First-principles data

LAK on r2SCAN geometries run on a-InGaZnO4 at a low density of 4.75 g/cm³, O atom (bonded to 1 In, 1 Ga and 1 Zn at 1.80 to 2.07 Å), defect-free, quenched sample 1 (remark: such values missed their lab check; a learned potential made the glass) finished: quadrupole coupling C_Q of ¹⁷O = 4.66 MHz